Computed values

HSE06 on r²SCAN geometries run on amorphous InGaZnO4 (cooled at 270 K/ps), Zn atom (bonded to 4 O; 3.76 Å from the defect) at interstitial H (charge -1; as H on metal; nearest metals Zn at 1.6 Å, Ga at 2.4 Å, Ga at 2.6 Å, Zn at 3.3 Å and Zn at 3.4 Å) (remark: such values missed their lab check; a learned potential made the glass; usually not the lowest form at this charge; includes a lasting rearrangement of the glass) finished: C_Q(⁶⁷Zn) = -26.4 MHz